First-principles data

Calculations on a Zn atom (bonded to 4 O; 3.83 Å from the defect) at an O vacancy holding one H (charge +1; as H on metal; the missing O was bonded to 1 In and 2 Zn; nearest metals Zn at 1.9 Å, Zn at 1.9 Å, In at 2.8 Å, Ga at 3.2 Å and Ga at 3.4 Å) in a-In–Ga–Zn–O with cation ratio In:Ga:Zn = 1:1:2 with DFT (r2SCAN) (remark: such values missed their lab check; a learned potential made the glass) yield a zinc-67 quadrupolar coupling C_Q of 48.5 MHz and a η_Q of 0.17.

With LAK on r²SCAN geometries, we obtain for a Zn atom (bonded to 5 O; 3.91 Å from the defect) at an O vacancy (charge 0; the missing O was bonded to 1 In and 3 Zn; nearest metals Zn at 1.9 Å, In at 2.2 Å, Zn at 2.3 Å, Zn at 2.3 Å and In at 3.3 Å) in non-crystalline In-Zn oxide of metal composition In:Zn = 2:1 (remark: such values missed their lab check; a learned potential made the glass; includes a lasting rearrangement of the glass) a zinc-67 quadrupolar coupling C_Q of -22.8 MHz.

Calculations on a Zn atom (bonded to 4 O; 2.88 Å from the defect) at interstitial H (charge +1; as a hydroxyl; nearest metals Zn at 2.4 Å, Zn at 2.4 Å, Zn at 2.5 Å, Zn at 2.6 Å and In at 2.6 Å) in non-crystalline In-Zn oxide of metal composition In:Zn = 1:2 with DFT (r2SCAN) (remark: such values missed their lab check; a learned potential made the glass) yield a zinc-67 quadrupolar coupling C_Q of 26.4 MHz and a η_Q of 0.22.

With LAK on r²SCAN geometries, we obtain for a Zn atom (bonded to 5 O at 1.92 to 2.40 Å) in amorphous In-Ga-Zn oxide (In:Ga:Zn = 2:1:3) (defect-free, quenched sample 6) (remark: such values missed their lab check; a learned potential made the glass; the sign means little, as η is near 1) a zinc-67 quadrupolar coupling C_Q of -21.9 MHz.

With r²SCAN with semicore states, we obtain for a Zn atom (bonded to 4 O at 1.91 to 2.02 Å) in a-In–Ga–Zn–O with cation ratio In:Ga:Zn = 5:1:3 (defect-free quenched configuration #5) (remark: such values missed their lab check; a learned potential made the glass) a zinc-67 quadrupolar coupling C_Q of 10.4 MHz.

Calculations on a Zn atom (neighbours O at 1.87, 1.94 and 1.95 Å; nearest metal Zn at 2.79 Å; 2.41 Å from the defect) at an O vacancy (charge +2; the missing O was bonded to 4 Zn; nearest metals Zn at 2.1 Å, Zn at 2.4 Å, Zn at 2.5 Å, Zn at 2.5 Å and Zn at 3.0 Å) in non-crystalline Ga-Zn oxide of metal composition Ga:Zn = 1:5 with DFT (r2SCAN) (remark: such values missed their lab check; a learned potential made the glass) yield a zinc-67 quadrupolar coupling C_Q of 48.6 MHz and a η_Q of 0.49.

Calculations on a Zn atom (neighbours O at 1.93, 2.00 and 2.07 Å; H at 1.62 Å; nearest metal Zn at 2.57 Å; 1.62 Å from the defect) at an O vacancy holding one H (charge +1; as H on metal; the missing O was bonded to 4 Zn; nearest metals Zn at 1.9 Å, Zn at 2.0 Å, Zn at 2.1 Å, Zn at 3.1 Å and Zn at 3.1 Å) in non-crystalline In-Zn oxide of metal composition In:Zn = 1:5 with HSE06 on r²SCAN geometries (remark: such values missed their lab check; a learned potential made the glass) yield a zinc-67 quadrupolar coupling C_Q of 19.0 MHz and a η_Q of 0.32.

Calculations on a Zn atom (bonded to 4 O; 3.75 Å from the defect) at an O vacancy holding one H (charge -1; as H on metal; the missing O was bonded to 2 Ga and 1 Zn; nearest metals Ga at 1.5 Å, Ga at 1.5 Å, Zn at 2.0 Å, Zn at 3.8 Å and In at 3.8 Å) in amorphous-phase InGaZnO4 with DFT (r2SCAN) (remark: such values missed their lab check; a learned potential made the glass; metals trap two of the electrons, and in HSE06 such forms are almost never as stable as charge +1) yield a zinc-67 quadrupolar coupling C_Q of 26.1 MHz and a η_Q of 0.81.

With DFT (r2SCAN), we obtain for a Zn atom (bonded to 4 O; 3.63 Å from the defect) at an O vacancy (charge +2; the missing O was bonded to 2 Ga and 1 Zn; nearest metals Ga at 1.9 Å, Zn at 2.0 Å, Ga at 2.7 Å, Ga at 3.3 Å and Zn at 3.4 Å) in non-crystalline Ga-Zn oxide of metal composition Ga:Zn = 1:1 (remark: such values missed their lab check; a learned potential made the glass) a zinc-67 quadrupolar coupling C_Q of -21.3 MHz and a η_Q of 0.82.

Calculations on a Zn atom (bonded to 4 O; 2.98 Å from the defect) at an O vacancy holding one H (charge -1; as H on metal; the missing O was bonded to 1 In, 1 Ga and 1 Zn; nearest metals Ga at 1.8 Å, Zn at 2.5 Å, In at 2.6 Å, Zn at 3.0 Å and In at 3.5 Å) in a-In–Ga–Zn–O with cation ratio In:Ga:Zn = 4:2:3 with LAK on r²SCAN geometries (remark: such values missed their lab check; a learned potential made the glass; it may ionize in a larger cell; metals trap two of the electrons, and in HSE06 such forms are almost never as stable as charge +1) yield a zinc-67 quadrupolar coupling C_Q of 54.8 MHz.

With LAK on r²SCAN geometries, we obtain for a Zn atom (bonded to 3 O; to 4 O without the defect; 1.66 Å from the defect) at an O vacancy with one H 2.1 Å away (charge -1; as H on metal; the missing O was bonded to 3 In and 1 Zn; the metals nearest to the vacant site are Zn at 1.7 Å, In at 1.7 Å, In at 2.1 Å, In at 2.6 Å and Zn at 3.6 Å) in a-In–Ga–Zn–O with cation ratio In:Ga:Zn = 2:1:2 (remark: such values missed their lab check; a learned potential made the glass; it may ionize in a larger cell; metals trap two of the electrons, and in HSE06 such forms are almost never as stable as charge +1) a zinc-67 quadrupolar coupling C_Q of 17.2 MHz.

With HSE06 on r²SCAN geometries, we obtain for a Zn atom (bonded to 5 O; 3.19 Å from the defect) at interstitial H (charge +1; as a hydroxyl; nearest metals In at 2.6 Å, In at 2.6 Å, Zn at 2.7 Å, Zn at 2.7 Å and In at 3.0 Å) in a-In–Ga–Zn–O with cation ratio In:Ga:Zn = 5:1:6 (remark: such values missed their lab check; a learned potential made the glass) a zinc-67 quadrupolar coupling C_Q of 27.4 MHz.

With LAK on r²SCAN geometries, we obtain for a Zn atom (bonded to 4 O at 1.93 to 2.04 Å) (the higher in coupling of 2 such) in non-crystalline Ga-Zn oxide of metal composition Ga:Zn = 1:2 (defect-free quenched configuration #4) (remark: such values missed their lab check; a learned potential made the glass) a zinc-67 quadrupolar coupling C_Q of 16.6 MHz.

Calculations on a Zn atom (neighbours O at 1.87, 1.92 and 1.93 Å; nearest metal Ga at 3.01 Å; 2.61 Å from the defect) at an O vacancy (charge +2; the missing O was bonded to 2 Ga and 1 Zn; nearest metals Zn at 2.6 Å, Zn at 3.0 Å, Ga at 3.1 Å, Ga at 3.2 Å and Ga at 3.6 Å) in non-crystalline Ga-Zn oxide of metal composition Ga:Zn = 2:1 with HSE06 on r²SCAN geometries (remark: such values missed their lab check; a learned potential made the glass) yield a zinc-67 quadrupolar coupling C_Q of 53.5 MHz and a η_Q of 0.18.

Calculations on a Zn atom (bonded to 4 O; to 5 O without the defect; 3.26 Å from the defect) at interstitial H (charge +1; as a hydroxyl; nearest metals Ga at 2.3 Å, Ga at 2.4 Å, Zn at 2.5 Å, Zn at 2.6 Å and Ga at 3.1 Å) in a-In–Ga–Zn–O with cation ratio In:Ga:Zn = 1:4:1 with DFT (r2SCAN) (remark: such values missed their lab check; a learned potential made the glass) yield a zinc-67 quadrupolar coupling C_Q of 24.7 MHz and a η_Q of 0.70.

With LAK on r²SCAN geometries, we obtain for a Zn atom (bonded to 4 O; 3.06 Å from the defect) at interstitial H (charge -1; as a hydroxyl; nearest metals Zn at 2.4 Å, Zn at 2.5 Å, Zn at 2.8 Å, Zn at 2.8 Å and Zn at 2.8 Å) in non-crystalline In-Zn oxide of metal composition In:Zn = 1:1 (remark: such values missed their lab check; a learned potential made the glass; it may ionize in a larger cell; metals trap two of the electrons, and in HSE06 such forms are almost never as stable as charge +1) a zinc-67 quadrupolar coupling C_Q of -16.4 MHz.

Calculations on a Zn atom (bonded to 5 O; 3.45 Å from the defect) at interstitial H (charge -1; as H on metal; nearest metals Ga at 1.5 Å, Ga at 2.6 Å, Ga at 2.8 Å, Ga at 3.4 Å and Zn at 3.4 Å) in a-In–Ga–Zn–O with cation ratio In:Ga:Zn = 1:2:1 with LAK on r²SCAN geometries (remark: such values missed their lab check; a learned potential made the glass; usually not the lowest form at this charge; includes a lasting rearrangement of the glass) yield a zinc-67 quadrupolar coupling C_Q of 25.2 MHz.

Calculations on a Zn atom (bonded to 4 O; 3.67 Å from the defect) at interstitial H (charge -1; as a hydroxyl; nearest metals In at 2.7 Å, In at 2.7 Å, In at 2.7 Å, In at 2.8 Å and Ga at 3.1 Å) in a-In–Ga–Zn–O with cation ratio In:Ga:Zn = 3:1:1 with DFT (r2SCAN) (remark: such values missed their lab check; a learned potential made the glass; metals trap two of the electrons, and in HSE06 such forms are almost never as stable as charge +1; includes a lasting rearrangement of the glass) yield a zinc-67 quadrupolar coupling C_Q of 12.3 MHz and a η_Q of 0.15.

Calculations on a Zn atom (bonded to 5 O at 1.93 to 2.20 Å) in amorphous In-Ga-Zn oxide (In:Ga:Zn = 2:3:1) (defect-free, quenched sample 5) with LAK on r²SCAN geometries (remark: such values missed their lab check; a learned potential made the glass) yield a zinc-67 quadrupolar coupling C_Q of -21.7 MHz.

With HSE06 on r²SCAN geometries, we obtain for a Zn atom (bonded to 4 O; 3.49 Å from the defect) at an O vacancy with one H 3.5 Å away (charge -1; as H on metal; the missing O was bonded to 1 In and 3 Zn; the metals nearest to the vacant site are Zn at 1.5 Å, Zn at 2.0 Å, Zn at 2.1 Å, In at 2.1 Å and In at 3.5 Å) in non-crystalline In-Zn oxide of metal composition In:Zn = 1:3 (remark: such values missed their lab check; a learned potential made the glass; it may ionize in a larger cell; metals trap two of the electrons, and in HSE06 such forms are almost never as stable as charge +1) a zinc-67 quadrupolar coupling C_Q of 20.9 MHz.

With LAK on r²SCAN geometries, we obtain for a Zn atom (neighbours O at 1.91, 1.97 and 1.99 Å; H at 1.73 Å; nearest metal In at 2.95 Å; 1.73 Å from the defect) at interstitial H (charge -1; as H on metal; nearest metals Zn at 1.7 Å, In at 1.9 Å, In at 3.1 Å, Zn at 3.2 Å and In at 3.2 Å) in a-In–Ga–Zn–O with cation ratio In:Ga:Zn = 4:1:1 (remark: such values missed their lab check; a learned potential made the glass; usually not the lowest form at this charge) a zinc-67 quadrupolar coupling C_Q of -19.6 MHz and a η_Q of 0.74.

Calculations on a Zn atom (bonded to 4 O; 2.10 Å from the defect) at an O vacancy (charge +2; the missing O was bonded to 2 Ga and 2 Zn; nearest metals Zn at 2.1 Å, Ga at 2.5 Å, Zn at 2.5 Å, Ga at 3.3 Å and Ga at 3.3 Å) in amorphous In-Ga-Zn oxide (In:Ga:Zn = 1:3:6) with HSE06 on r²SCAN geometries (remark: such values missed their lab check; a learned potential made the glass; includes a lasting rearrangement of the glass; the sign means little, as η is near 1) yield a zinc-67 quadrupolar coupling C_Q of -24.6 MHz.

With LAK on r²SCAN geometries, we obtain for a Zn atom (bonded to 4 O at 1.92 to 2.10 Å) in a-In–Ga–Zn–O with cation ratio In:Ga:Zn = 2:1:1 (defect-free quenched configuration #8) (remark: such values missed their lab check; a learned potential made the glass) a zinc-67 quadrupolar coupling C_Q of 27.4 MHz.